Task: estimate the ωB97M-V//ωB97X-D3(BJ) result for the gas-phase reaction HfCpCl3 + Si(CH3)(OSiH3)3 → Hf(CH3)CpCl2 + SiCl(OSiH3)3 (second reactant: a molecular model of a methyl; surface modeled: a low-k organosilicate) (remark: another of the model's groups binds in the highest saddle, which may lie too low).
Answer: Eckart tunneling factor at the highest transition state (100 °C) 1, Eckart tunneling factor at the highest transition state (200 °C) 1, Eckart tunneling factor at the highest transition state (300 °C) 1 and Eckart tunneling factor at the highest transition state (400 °C) 1

Task: estimate the ωB97M-V//ωB97X-D3(BJ) result for the gas-phase ligand exchange Rh(acac)(cod) + SiH2Cl2 → Rh(cod)Cl + SiH2ClOC(CH3)(CHC(CH3)(O)) (acac: acetylacetonate, cod: 1,5-cyclooctadiene).
Answer: Eckart tunneling factor at the highest transition state (100 °C) 1, Eckart tunneling factor at the highest transition state (200 °C) 1, Eckart tunneling factor at the highest transition state (300 °C) 1 and Eckart tunneling factor at the highest transition state (400 °C) 1

Task: estimate the ωB97M-V//ωB97X-D3(BJ) result for the gas-phase reaction Si(CH3)3(OCH3) + Si(OH)(OSiH3)3 → Si(CH3)3(OSi(OSiH3)3) + CH3OH (second reactant: a molecular model of a lone silanol; surface modeled: silica).
Answer: Eckart tunneling factor at the highest transition state (100 °C) 1, Eckart tunneling factor at the highest transition state (200 °C) 1, Eckart tunneling factor at the highest transition state (300 °C) 1 and Eckart tunneling factor at the highest transition state (400 °C) 1

Task: estimate the ωB97M-V//ωB97X-D3(BJ) result for the gas-phase reaction Si(CH3)3(OCH3) + Si(OH)(CH3)(OSiH3)2 → Si(CH3)(OSiH3)2(OSi(CH3)3) + CH3OH (second reactant: a molecular model of a silanol beside a methyl; surface modeled: a low-k organosilicate).
Answer: Eckart tunneling factor at the highest transition state (100 °C) 1, Eckart tunneling factor at the highest transition state (200 °C) 1, Eckart tunneling factor at the highest transition state (300 °C) 1 and Eckart tunneling factor at the highest transition state (400 °C) 1

Q: What does ωB97M-V//ωB97X-D3(BJ) give for the gas-phase silylation Co(tmeda)Cl2 + Si2H6 → Co(tmeda)(SiH3)Cl + SiH3Cl (tmeda: tetramethylethylenediamine)?
A: The Eckart tunneling factor at the highest transition state (100 °C) is 1, the Eckart tunneling factor at the highest transition state (200 °C) is 1, the Eckart tunneling factor at the highest transition state (300 °C) is 1 and the Eckart tunneling factor at the highest transition state (400 °C) is 1.

Task: estimate the ωB97M-V//ωB97X-D3(BJ) result for the gas-phase reaction HF + SiCl(OSiH3)3 → HCl + SiF(OSiH3)3 (second reactant: a molecular model of a chloride; surface modeled: silica).
Answer: Eckart tunneling factor at the highest transition state (100 °C) 1, Eckart tunneling factor at the highest transition state (200 °C) 1, Eckart tunneling factor at the highest transition state (300 °C) 1 and Eckart tunneling factor at the highest transition state (400 °C) 1

Q: What does ωB97M-V//ωB97X-D3(BJ) give for the gas-phase insertion GeH4 + SiCl2 → GeH3SiHCl2?
A: The Eckart tunneling factor at the highest transition state (100 °C) is 1.2, the Eckart tunneling factor at the highest transition state (200 °C) is 1.1, the Eckart tunneling factor at the highest transition state (300 °C) is 1.1 and the Eckart tunneling factor at the highest transition state (400 °C) is 1.1.

Task: estimate the ωB97M-V//ωB97X-D3(BJ) result for the gas-phase abstraction pathway from MoF6 + H to MoF5 + HF.
Answer: Eckart tunneling factor at the highest transition state (100 °C) 5.3, Eckart tunneling factor at the highest transition state (200 °C) 2.7, Eckart tunneling factor at the highest transition state (300 °C) 1.9 and Eckart tunneling factor at the highest transition state (400 °C) 1.6

Task: estimate the ωB97M-V//ωB97X-D3(BJ) result for the bimolecular gas-phase exchange BCl3 + SiH2Cl2 → BHCl2 + SiHCl3.
Answer: Eckart tunneling factor at the highest transition state (100 °C) 1, Eckart tunneling factor at the highest transition state (200 °C) 1, Eckart tunneling factor at the highest transition state (300 °C) 1 and Eckart tunneling factor at the highest transition state (400 °C) 1

Q: What does ωB97M-V//ωB97X-D3(BJ) give for the gas-phase abstraction pathway from Ga(C2H5)3 + H to Ga(C2H4)(C2H5)2 + H2?
A: The Eckart tunneling factor at the highest transition state (100 °C) is 1.5, the Eckart tunneling factor at the highest transition state (200 °C) is 1.3, the Eckart tunneling factor at the highest transition state (300 °C) is 1.2 and the Eckart tunneling factor at the highest transition state (400 °C) is 1.1.

Q: What does ωB97M-V//ωB97X-D3(BJ) give for the gas-phase ligand exchange Si(CH3)3(N(CH3)2) + Zn(C2H5)2 → Si(CH2CH3)(CH3)3 + Zn(N(CH3)2)(C2H5)?
A: The Eckart tunneling factor at the highest transition state (100 °C) is 1, the Eckart tunneling factor at the highest transition state (200 °C) is 1, the Eckart tunneling factor at the highest transition state (300 °C) is 1 and the Eckart tunneling factor at the highest transition state (400 °C) is 1.

Task: estimate the ωB97M-V//ωB97X-D3(BJ) result for the WCl4 + CH3Cl abstraction channel of the gas-phase WCl5 + CH3 reaction.
Answer: Eckart tunneling factor at the highest transition state (100 °C) 1.1, Eckart tunneling factor at the highest transition state (200 °C) 1.1, Eckart tunneling factor at the highest transition state (300 °C) 1 and Eckart tunneling factor at the highest transition state (400 °C) 1